Simulation summary

compound; symmetry; functional; absorption of a small sphere in water (400 to 700 nm) [μm²/μm³]; absorption of a small sphere in water (700 to 1350 nm) [μm²/μm³]
Au5Al; Cmmm; DFT-r2SCAN; 26; 1.8
La3YCu4; P4/mmm; DFT-r2SCAN; 22; 7.5
Sc8PTe3Se3; R-3m; DFT-r2SCAN; 23; 9.5
LaPdAuIn; R3m; DFT-r2SCAN; 25; 5.6
Ge2Te2S; Cmc21; r2SCAN+rVV10; 11; 7.3
Ge3Te4; C2/m; r2SCAN+rVV10; 8.1; 4.8
SrAcZn2; Fm-3m; DFT-r2SCAN; 17; 5.8
La2NiCuCd4; Amm2; DFT-r2SCAN; 16; 5.2
CrFe2Ir; I4/mmm; DFT-r2SCAN; 8.5; 4.1
SmIr4B4; P42/n; DFT-r2SCAN; 11; 4.9
Rh2ZrIn; I4/mmm; DFT-r2SCAN; 12; 5.3
Ag2Zn2Ga3; C2/m; DFT-r2SCAN; 8.2; 1.9
Ni3Sn4; C2/m; DFT-r2SCAN; 13; 4.9
TiMoB2; Amm2; DFT-r2SCAN; 14; 3.7
La2Rh2GeSi; P4mm; DFT-r2SCAN; 14; 5.3
Ti4W2C3P3; C2/c; DFT-r2SCAN; 12; 4.8
Y3Te4; I4/mmm; r2SCAN+rVV10; 8.8; 9.8
La3Ag2Al; P4/mmm; DFT-r2SCAN; 21; 4.9
YRhGa5; P4/mmm; DFT-r2SCAN; 13; 5.2
HfNbCu2Si4; P4mm; DFT-r2SCAN; 11; 3.4
La3Mn2N6; I4/mmm; DFT-r2SCAN; 13; 7.9
MgAg4Zn3; Pmm2; DFT-r2SCAN; 16; 2.7
YMg2Au2; P21/m; DFT-r2SCAN; 24; 4.9
Zr2ZnAl2; C2/m; DFT-r2SCAN; 16; 5.9
Ta2VW5; I4/mmm; DFT-r2SCAN; 12; 4.5
Sc5InGe2; I4/mcm; DFT-r2SCAN; 19; 6.2
Ni5SiB; P4/mmm; DFT-r2SCAN; 15; 3.7
SrMgIn11; C2/m; DFT-r2SCAN; 5.9; 1.6
NiPdCuSb; F-43m; DFT-r2SCAN; 19; 10
CaHfNbIr2; I-4m2; DFT-r2SCAN; 15; 7.1
CuInSn2; R3m; DFT-r2SCAN; 9.6; 2.3
YMg2Rh4Sn; R-3m; DFT-r2SCAN; 20; 5.4